Computed values

## GeTe2 in I-42d
r2SCAN meta-GGA results
calculated bandgap energy: 0.7 eV
experimental value: GeTe2 (phase not stated): optical gap 0.84 eV (film, annealed at 60 °C, partly crystallised, Tauc plot)

## HfIr2Zn intermetallic in Fm-3m, no. 225
the bands' velocities (r²SCAN, with PBEsol's spin-orbit correction) results
r²SCAN intraband plasma frequency with spin-orbit coupling correction, if any: 2.33 eV

## nickel zinc germanide Ni2Zn3Ge in Fd-3m, no. 227, (331)-oriented surface, non-spin-polarized
r2SCAN meta-GGA results
surface energy γ: 1.4 J/m²

## zinc-blende ZnS in F-43m
PBEsol, with HSE06's band energies results
ambipolar carrier mobility: 85 cm2/V·s

## strontium cobalt arsenide SrCo2As2 in I4/mmm, no. 139
r2SCAN meta-GGA results
bulk modulus K: 75 GPa

## chalcopyrite ZnGeP2, donors: 5, acceptors: 5, bias: 0.7
HSE06 with spin-orbit coupling results
calculated E_g^dir − E_g: 0.17 eV
DOS effective mass of electrons in the n region: 0.95 m0

## bismuth iridium sulfide BiIrS in P2_13, no. 198, temperature: 600, carriers: electrons, doping: 19
AMSET, without screening, in r²SCAN with spin-orbit coupling results
electron mobility at 600 K (AMSET): 45 cm2/V·s
n-type Seebeck coefficient S (10¹⁹ cm⁻³, 600 K, AMSET): -475 μV K⁻¹
(S²σ)_max (n-type, T = 600 K, AMSET): 75.6 μW/(cm K²)

## yttrium copper oxide Y2Cu2O5 in Pnma, no. 62
Boltzmann equation in r²SCAN+U results
remark: without scattering by spins
r2SCAN+U anisotropy ratio (max/min) of the lattice thermal conductivity at room temperature: 1.03
smallest eigenvalue of the κ_lat tensor (r2SCAN+U, T = 300 K): 6.42 W/m-K
Tr(κ_ph)/3 at room temperature from the phonon Boltzmann equation at the r2SCAN+U level: 6.52 W/m-K

## Cs1 La2 Nb1 O10 Ti2 in P4mm, no. 99, (101)-oriented surface
r2SCAN meta-GGA results
surface energy γ: 0.9 J/m²

## silver palladium sulfide AgPd3S4 in P4_2/m, no. 84
r²SCAN+rVV10 results
cell volume per atom: 18 Å³/atom

## VFe6Ge in R3m
r2SCAN meta-GGA results
cell volume per atom: 12 Å³/atom

## strontium yttrium oxide Sr3Y4O9 in R32, no. 155
an optimally tuned hybrid with spin-orbit coupling results
calculated bandgap energy: 5.8 eV

## lithium calcium arsenide LiCaAs in Pnma, no. 62
vdW-DF-cx results
calculated bandgap energy: 1.2 eV

## InSnBi intermetallic in I4_1md, no. 109
DFT (PBEsol) results
modulus of rigidity (G): 14 GPa
tensile modulus: 37 GPa

## Ge1 Na2 S3 in P2_1/c, no. 14
r²SCAN+rVV10 results
bulk modulus K: 23 GPa

## ZrTaPt6 intermetallic in P6_3/mmc, no. 194
r2SCAN meta-GGA results
heat of formation: -0.9 eV per atom

## ordered Mg0.5Hg0.5Te in R3m, no. 160, temperature: 300, mass of: Mg, mass: 200.6
Boltzmann equation in r²SCAN+rVV10, with Mg's mass set to 200.6 results
off-diagonal share of the phonon thermal conductivity at room temperature from r2SCAN Boltzmann transport with one atomic species assigned a different mass: 4.00 %
four-phonon scattering fraction for heat-carrying modes at room temperature from the Boltzmann transport equation with r2SCAN and an altered atomic mass for one element: 46.0 %
phonon mean free path at 50% cumulative lattice thermal conductivity at room temperature (BTE, r2SCAN, one element's mass changed): 23.8 nm
a-axis lattice thermal conductivity κ_lat at room temperature with mass substitution on one element (r2SCAN, phonon BTE): 1.52 W/m-K
κ_l,b (300 K, BTE, r2SCAN, mass substitution on one element): 1.52 W/m-K
r²SCAN Boltzmann transport lattice thermal conductivity κ_lat along c at room temperature with an artificial mass for one element: 1.45 W/m-K

## rock-salt SrO in Fm-3m, temperature: 300, mass of: O, mass: 4.0
Boltzmann equation in r²SCAN, with O's mass set to 4 results
off-diagonal share of the phonon thermal conductivity at room temperature from r2SCAN Boltzmann transport with one atomic species assigned a different mass: 0.44 %
four-phonon scattering fraction for heat-carrying modes at room temperature from the Boltzmann transport equation with r2SCAN and an altered atomic mass for one element: 19.7 %
phonon mean free path at 50% cumulative lattice thermal conductivity at room temperature (BTE, r2SCAN, one element's mass changed): 60.0 nm
a-axis lattice thermal conductivity κ_lat at room temperature with mass substitution on one element (r2SCAN, phonon BTE): 28.74 W/m-K
κ_l,b (300 K, BTE, r2SCAN, mass substitution on one element): 28.74 W/m-K
r²SCAN Boltzmann transport lattice thermal conductivity κ_lat along c at room temperature with an artificial mass for one element: 28.74 W/m-K

## ordered AlSb0.25P0.75 in P-43m, no. 215
HSE06 hybrid DFT results
cell volume per atom: 23 Å³/atom

## hafnium molybdenum oxide HfMoO4 in Cmmm, no. 65
r²SCAN0 results
heat of formation: -2.9 eV per atom

## strontium magnesium antimonide Sr2MgSb2 in Cmc2_1, no. 36
HSEsol results
magnetic moment per atom: 0.0 μB/atom

## strontium rhodium boride Sr3Rh8B6 in Fmmm, no. 69
r2SCAN meta-GGA results
magnetic moment per atom: 0.0 μB/atom

## LaCu3Cr4O12 in Im-3
r²SCAN+U results
four-phonon contribution to the total scattering rate of heat-carrying phonons at room temperature (BTE, r2SCAN+U): 2.2 %

## strontium indium nitride Sr6In2N in Fm-3m, no. 225
r2SCAN meta-GGA results
density ρ: 4.12 g/cm³
energy relative to competing phases: -1 meV per atom
cohesive energy (E_coh): 2.79 eV per atom
DOS at E_F: 0.56 per eV per atom

## NaZn4Sb3 in P63/mmc
DFT (PBEsol) results
density ρ: 5.58 g/cm³
energy relative to competing phases: 32 meV per atom
DOS at E_F: 0.05 per eV per atom

## Cu2 Mg1 Se3 Si1 Te1 in Cm, no. 8
r2SCAN meta-GGA results
ion-clamped dielectric constant (r²SCAN): 7.74

## lanthanum tantalum nitride La4TaN5 in I4, no. 79
r2SCAN meta-GGA results
remark: with spin-orbit coupling
energy relative to competing phases: 31 meV per atom

## strontium calcium silicide SrCaSi in Pnma, no. 62
G₀W₀@r²SCAN results
hole complexity factor (G0W0): 4.7
single-shot GW effective mass of holes in the lightest direction: 0.30 m0
maximum directional hole effective mass (G₀W₀): 3.39 m0
assured N_v*K* for holes from single-shot GW: 4.7
assured G0W0 hole DOS effective mass: 1.57 m0

## Li2W2O7 in P-1, gap: HSE06, wavelength: 589, thickness: 500
r²SCAN with independent particles and HSE06's gap, at 589 nm results
real part of the refractive index at 589 nm (provided the direct gap exceeds the photon energy): 2.027
refractive-index anisotropy Δn at 589 nm (when below the direct energy gap): 0.115

## calcium gallium nitride CaGa2N2 in R-3m, no. 166
r2SCAN meta-GGA results
κ_L along the highest-κ direction at room temperature (r2SCAN, BTE): 23.39 W/m-K

## L21 Ir2MnGa
r2SCAN meta-GGA results
magnetic moment per atom: 0.0 μB/atom

## lanthanum manganese carbide LaMnC in P4/nmm, no. 129
r²SCAN+rVV10 results
remark: the magnetic order is undecided
magnetic moment per atom: 0.6 μB/atom